Computed values

At the r²SCAN level, the Ti-Cu-Ga compound TiCuGa in P6$_3$/mmc shows an interband ε2 (0.5 eV) of 24, an interband ε2 (0.75 eV) of 27, an interband ε2 (1 eV) of 28, an interband ε2 (1.25 eV) of 22, an interband ε2 (1.5 eV) of 24 and an interband ε2 (2 eV) of 18.